Compound  Symmetry  Case  Method  Remark  Result
wurtzite AlN  -  Ga_Al–Zr_Al complex, charge 0, spin 1/2, about Cs symmetry, nucleus: Zr with 5 N at 2.06 to 2.72 Å, part of the defect and with the most spin  PBEsol on HSE06 geometries  not checked against measurements  ⁹¹Zr nuclear quadrupole coupling constant (NQCC) -21.5 MHz
non-crystalline In-Ga oxide of metal composition In:Ga = 2:1  -  In atom (with a share of the trapped electrons; neighbours O at 2.14, 2.24 and 2.30 Å; H at 2.10 Å; nearest metal Ga at 2.62 Å; 1.52 Å from the defect) at an O vacancy holding one H (charge -1; as H on metal; the missing O was bonded to 1 In and 2 Ga; nearest metals In at 1.5 Å, Ga at 2.1 Å, Ga at 2.1 Å, In at 3.2 Å and Ga at 3.4 Å)  LAK ΔSCF on r2SCAN geometries  not checked against measurements; a learned potential made the glass; the structure isn't a minimum in HSE06; it may ionize in a larger cell; metals trap two of the electrons, and in HSE06 such forms are almost never as stable as charge +1; without the cell's charged background, about 0.2 eV higher per unit of positive charge  E_B(In 3d) − ⟨E_B(In 3d, defect-free film)⟩ -0.27 eV
the first transition state in the aqueous oxidation of the Ge-H bond of Ge(SiH3)2F-H (a cluster model of SiGe) by H2O2  -  3 further explicit waters, etchant at 1 mol/L, multistep oxidation; at this point: Ge-O forms and 2 H transfers  B3LYP-D4/C-PCM  -  imaginary frequency magnitude 440 1/cm
aqueous etching of the Ge-O bond in a Ge(GeH3)2(OH)-OGeH3 cluster modelling native germanium oxide by anionic HF2⁻  -  with 3 extra explicit water molecules and 1 M etchant, via an associative route  ωB97M-V/SMD//B3LYP-D4  this method missed its lab check  Gibbs free energy of association of the separated reactants into the reactant complex at 25 °C 17.6 kJ/mol; free energy of TS1 (Ge–F formation with H transfer) relative to the isolated reactants at 25 °C 41.7 kJ/mol; ΔG_IM relative to the sum of the isolated reactants (adduct intermediate, T = 25 °C) 30.5 kJ/mol; relative Gibbs energy of the post-reaction complex (25 °C, separated reactants as zero) 25.1 kJ/mol
a shorted capacitor of tetragonal (P4mm) PbTiO3 (001) between Co-ended CoAl(001) electrodes  -  16 cation planes thick, ending in TiO2 below and PbO above, CsCl-type CoAl strained to fit the film, abrupt single-domain model, polarized away from the top interface  r2SCAN+rVV10  not checked against measurements; sensitive to spin; carriers spilled into the film in r2SCAN+rVV10, so barriers and fields reflect a pinned band edge, not the interface  out-of-plane E-field in the film (negative if depolarizing) -3.1 MV/cm
gaseous Si(vinyl)2  -  name: divinylsilicon  binary-encounter-Bethe (BEB) theory on G0W0 levels//ωB97X-D3(BJ)  not checked against measurements  Maxwellian electron-impact ionization rate coefficient at T_e = 2 eV 7.3e-16 m³/s; Maxwellian electron-impact ionization rate coefficient at T_e = 3 eV 4.7e-15 m³/s; Maxwellian electron-impact ionization rate coefficient at T_e = 5 eV 2.6e-14 m³/s; Maxwellian electron-impact ionization rate coefficient at T_e = 10 eV 1.2e-13 m³/s
first intermediate in silicon nitride etching by aqueous HF, modeled as Si-N cleavage in the SiF3-N(SiH3)2 cluster  -  2 further explicit waters, etchant at 1 mol/L, associative path; at this point: adduct  ωB97M-V/SMD//B3LYP-D4  -  bond order (Wiberg) of the Si–N linkage to the departing fragment 0.75; intrinsic atomic orbital (IAO) charge on the Si center 2.00 e; q_IAO(leaving N) -1.34 e
an interstitial O2 molecule in amorphous InGaZnO4 of low density (4.75 g/cm³)  -  mean over sites beside voids  HISS  a learned potential made the glass; not checked against measurements, and a related check on crystals missed  (2-/0) thermodynamic transition level below the conduction band edge 0.60 eV; (-/0) thermodynamic transition level below the conduction band edge 0.91 eV; (2-/-) thermodynamic transition level below the conduction band edge 0.28 eV
amorphous In-Ga-Zn oxide (In:Ga:Zn = 1:2:1)  -  O atom (bonded to 1 In and 2 Ga; 3.79 Å from the defect) at interstitial H (charge +1; as a hydroxyl; nearest metals Ga at 2.3 Å, Ga at 2.4 Å, In at 2.8 Å, Ga at 2.9 Å and In at 3.0 Å)  LAK on r2SCAN geometries  such values missed their lab check; a learned potential made the glass; includes a lasting rearrangement of the glass  oxygen-17 quadrupolar coupling C_Q 4.91 MHz
Rh  Fm-3m  cleavage through a sheet of Ta on Rh sites in the (111) plane, 4.0 Ta per nm² or 1 per 4 primitive cells of the plane, neutral cell, cut between atomic planes 2.19 Å apart  r2SCAN+rVV10 on r2SCAN geometries  not checked against measurements; r2SCAN probably overstates the clean faces' magnetism  change in unrelaxed cleavage energy per Ta atom with respect to the pristine crystal 0.57 eV; critical stress σ_c for rigid cleavage, estimated at the r²SCAN peak-stress opening 38.6 GPa; relative shift of the maximum traction from the pure-crystal value, estimated at the opening of maximum traction in r2SCAN 4.1 %
Pca2₁ ZrO2 with 6.25% Ga on cation sites, compensated by vacancies on 1.56% of O sites  -  (001) thin film under 0% biaxial strain, one quasirandom Zr30Ga2O63 supercell  r2SCAN  not checked against measurements  computed E_gap (counting any defect levels) 4.04 eV
ZrSiO4  I41/amd  N on O's site next to P on Si's site, charge -1, spin 1/2, about C1 symmetry, nucleus: Si with 4 O at 1.61 to 1.63 Å, 3.68 Å from the atom with the most spin  r2SCAN on HSE06 geometries  this charge is never the stable one; the isotropic part lacks core polarization  isotropic hyperfine constant a(²⁹Si) -0.72 MHz; axial spin-dipolar term b of the ²⁹Si A-tensor (A∥ = a_iso + 2b) -0.59 MHz
hydroxylated monoclinic ZrO2(001) with a bridging OH coverage of 7.5 per nm², in which 0.9 OH per nm² have been replaced by Br  -  reaction OH(surface) + 1/2 Br2(g) → Br(surface) + 1/2 O2(g) + 1/2 H2(g), surface area of 1.07 nm² per cell  rev-vdW-DF2//r2SCAN+rVV10  not checked against measurements  mean energy of reaction for building up this coverage from zero 2.04 eV
hydrogen-passivated (2×1) reconstruction of the silicon (001) surface, outside the reaction site  -  reaction PCl3(g) → PCl2* + Cl* (dissociative adsorption) at neighbouring atoms of two dimers in one row (bare Si and bare Si), A = 2.36 nm² per surface cell  RPBE//r2SCAN+rVV10  r2SCAN+rVV10 missed its lab check on barriers  forward reaction barrier from the adsorbed state 0.08 eV; apparent activation energy (TS relative to the separated reactants) -0.06 eV; reverse barrier 2.30 eV
amorphous In-Zn oxide (In:Zn = 5:1)  -  O atom (bonded to 3 In; 2.95 Å from the defect) at interstitial H (charge -1; as H on metal; nearest metals In at 1.9 Å, In at 1.9 Å, In at 2.3 Å, In at 3.0 Å and Zn at 3.6 Å)  r2SCAN  such values missed their lab check; a learned potential made the glass; usually not the lowest form at this charge  oxygen-17 quadrupolar coupling C_Q 4.58 MHz; η_Q 0.15
hydroxyl-covered β-Ga2O3(010) slab with 5.8 terminal and 5.8 bridging OH per nm² of surface  -  C atom (in C2H6GaO; bonded to 3 H and C) of the adsorbed product of the step O-GaEt2* + H2O → O-GaEt(OH)* + C2H6 (earlier: GaEt3 binds at O-H and loses Et as C2H6), surface concentration Γ = 0.73 nm⁻²  HSE06 ΔSCF on r2SCAN+rVV10 geometries  not checked against measurements; the product may have lower forms  shift in carbon 1s binding energy from that of carbon bonded to 3 H and one C in gaseous triethylgallium (TEG) -0.27 eV
SiH(CH3)3* → Si(CH3)3* + H* on Ru(0001) at an hfac precoverage of 1.3 nm⁻²  -  1.59 nm² cell, hfac: hexafluoroacetylacetonate  harmonic transition-state theory on rev-vdW-DF2  this method missed its lab check on clean surfaces' barriers; any barrier to entering the layer is left out; no saddle was found on the path; may be too fast, as any rise to the separated fragments isn't counted  log₁₀ of the reaction probability per gas-surface collision at 300 °C, without blocking by the layer 0.0
a single Ru adatom at a B step (with a triangular microfacet) of Pd(111)  -  -  RPBE  the adatom is metastable, as it's lower once it enters or rearranges the surface; the slab's magnetism may be an artefact  E_step − E_terrace (adatom at the lower step edge) -0.894 eV
non-crystalline In-Ga oxide of metal composition In:Ga = 1:1  -  O atom (bonded to 3 Ga; 3.27 Å from the defect) at interstitial H (charge +1; as a hydroxyl; nearest metals Ga at 2.4 Å, Ga at 2.4 Å, In at 2.8 Å, In at 2.9 Å and Ga at 3.0 Å)  HSE06 on r2SCAN geometries  such values missed their lab check; a learned potential made the glass; includes a lasting rearrangement of the glass  oxygen-17 quadrupolar coupling C_Q 4.15 MHz
reaction chd* → cyclo[CH2CHCHCHCHCH]* + H* on Mo(110) precovered with 1.7 PhEt per nm²  -  1.75 nm² cell, PhEt: ethylbenzene, chd: 1,3-cyclohexadiene  optB88-vdW//rev-vdW-DF2  the same calculation in rev-vdW-DF2 missed its lab check on clean surfaces' barriers; the layer rearranges into a higher form than its reference, and a lower one may exist; the search may have missed a lower arrangement of the layer; the clean surface's cell may differ in width  change in transition-state energy from the clean surface, with both energies relative to the gas 0.38 eV
solid Fe(C11H19Si)2 (C11H19Si has SMILES CC(C)(C)[Si](C)(C)[c-]1cccc1)  -  molecular crystal, space group Pbcn, 4 formula units per primitive cell  r2SCAN-D4//rev-vdW-DF2  the same calculation in rev-vdW-DF2 missed its lab check on differences between like compounds  sublimation energy excluding zero-point and thermal contributions 122.1 kJ/mol; approximate solid-to-gas enthalpy change at 298 K (static energy change − 2RT) 117.2 kJ/mol; D4 dispersion correction to the static sublimation energy 89.0 kJ/mol
non-crystalline Ga-Zn oxide of metal composition Ga:Zn = 5:1  -  O atom (neighbours Ga at 1.86 Å (which has 3 O), Ga at 1.88 Å (5 O), Ga at 1.96 Å (5 O); 3.44 Å from the defect) at an O vacancy holding one H (charge 0; as H on metal; the missing O was bonded to 3 Ga and 1 Zn; nearest metals Ga at 1.6 Å, Ga at 1.9 Å, Ga at 2.0 Å, Zn at 2.6 Å and Ga at 3.5 Å)  HSE06 on r2SCAN geometries  not checked against measurements; a learned potential made the glass; this form is never the stable one in HSE06  oxygen-17 isotropic hyperfine coupling (HFC) -67.9 MHz; smallest-magnitude principal value of the ¹⁷O hyperfine tensor -58.2 MHz; intermediate-magnitude principal value of the ¹⁷O hyperfine tensor -58.9 MHz; largest-magnitude principal value of the ¹⁷O hyperfine tensor -86.7 MHz
hydroxylated m-HfO2(-111) slab with 2.3 singly coordinated and 2.3 bridge-bonded OH groups per nm² of surface  -  surface Hf atom (bonded to 6 O, and to O of the adsorbate; 1.6 Å below the adsorbate-free surface's top heavy atom; one of 2 alike) beside the adsorbed product of the step O-H* + VO(OiPr)3 → O-VO(OiPr)2* + iPrOH, surface concentration Γ = 0.76 nm⁻²  HSE06 ΔSCF on r2SCAN+rVV10 geometries  its lab check passed, but had no case like this; its calibration, in a metal, may not carry over; the product may have lower forms; less sure for a transition metal in a compound  Hf 4f7/2 binding energy (referenced to the vacuum level of the adsorbate-free surface, calibrated to one measured line) 21.46 eV
the reactant complex of the gas-phase protolysis Mo(CH3O)2Cl3 + CH3OH → Mo(CH3O)3Cl2 + HCl  -  doublet  PW6B95-D3(BJ)//ωB97X-D3(BJ)  not checked against measurements  enthalpy relative to the separated reactants at 298 K -79.3 kJ/mol
reaction Cu(dmap)2* → Cu(dmap)* + dmap* on Al-terminated θ-CuAl2(001) precovered with 2.7 C2H5 per nm²  -  1.83 nm² cell, dmap: 1-dimethylamino-2-propoxide  RPBE//rev-vdW-DF2  the surface itself rearranges; an adsorbed state may be short-lived; the saddle has no imaginary mode on a rigid slab  E_TS − E_IS, with the adsorbed reactant as initial state 0.04 eV
HfSiO4  I41/amd  F on O's site next to interstitial H, charge -1, spin 1/2, about C1 symmetry, nucleus: Si with 4 O at 1.62 to 1.63 Å, 2.98 Å from the atom with the most spin  HSE06  this charge is never the stable one  N↑ − N↓ in the atom's Voronoi cell 0.002 electrons; atomic s spin population ρ_s (PAW sphere) 0.001 electrons; atomic d spin population ρ_d (PAW sphere) 0.001 electrons
B3-type AlN with cation-site occupancies of 4.17% Be and 4.17% Si  -  fully relaxed, single Al44Be2Si2N48 SQS  PBEsol  not checked against measurements  lattice parameter a 4.353 Å
rutile (O2Ti)  -  Ga_Ti, spin state with total moment 2 μB for defect charge +1 and 1 μB for defect charge 0  DD-r2SCAN  depends on the cell's size  ΔQ (+1/0) 3.19 amu^½ Å; peak atomic displacement for the +1/0 charge-state pair 0.23 Å
(0001) surface of β-Si3N4 bearing 6.0 NH2 and 6.0 NH per square nanometer  -  band of the symmetric N-H stretch of NH2 bonded to Hf (3 modes per cell) at the reacting site before the step N-H* + N-Hf(NH2)3* → (N)2Hf(NH2)2* + NH3 (earlier: HfCl4 binds at N-H and loses Cl as HCl, then NH3 replaces the grafted group's Cl with NH2, releasing HCl (three times)), in-plane cell area of 1.5 nm²  r2SCAN+rVV10  such values missed their lab check in r2SCAN+rVV10  lowest harmonic frequency in the band 3467 1/cm; max. harmonic freq. in the band 3486 1/cm
adsorbed BCl3 on clean GaSb(110)  -  molecular adsorption, coverage 0.63 nm⁻²  rev-vdW-DF2//r2SCAN+rVV10  the same calculation in r2SCAN+rVV10 missed its lab check  adsorption energy E_ads (negative = exothermic) -0.69 eV
amorphous phase of In-Ga-Zn-O with 2:1:3 cation stoichiometry  -  Zn atom (bonded to 4 O; 3.49 Å from the defect) at an O vacancy (charge +2; the missing O was bonded to 2 In and 1 Zn; nearest metals Zn at 2.1 Å, In at 2.4 Å, In at 2.8 Å, Zn at 3.1 Å and Zn at 3.1 Å)  HSE06 on r2SCAN geometries  such values missed their lab check; a learned potential made the glass; includes a lasting rearrangement of the glass  ⁶⁷Zn NQCC (C_Q) 13.6 MHz
C  No. 227  Ti_C, spin state with total moment 1 μB for defect charge +1 and 0 μB for defect charge 0  HSE06  -  (0/+) thermodynamic transition level above the valence band edge 0.05 eV; (0/+) thermodynamic transition level below the conduction band edge 5.25 eV